Calculated properties

V_Ga at the Sb core of the 30° Shockley partial dislocation in GaSb [F-43m] (Burgers vector 1/6⟨112⟩, line along ⟨110⟩, glide plane (111), core structure: glide set, with its core atoms paired along the line, one defect per 17.3 Å of line) was studied in DFT (r2SCAN) (remark: not checked against measurements; includes the potential of a charged line, which depends on the cell), where its charge transition level ε(-1/-2) at the dislocation core, relative to the bulk VBM equals 0.21 eV.